Simulation summary

[DFT (PBEsol)] 2H-zinc sulfide, uniaxially strained by -4.5% along [11̄00], zero transverse strain: E_strain = 17.82 meV per atom, longitudinal stress in uniaxial tension (+) or compression (−) = -6.050 GPa